Calculated properties

Q: What does r2SCAN+rVV10 give for CsPt2In3 (P4/nmm)?
A: The calculated density is 9.25 g/cm3, the energy above the convex hull of competing phases is 29 meV/atom, the cohesive energy (E_coh) is 3.96 eV/atom and the DOS at the Fermi level is 0.38 per eV per atom.

Q: What does r2SCAN+rVV10 give for the (110) surface of Al7As5Se3 (Pmc21)?
A: The surface energy σ is 0.74 J m⁻².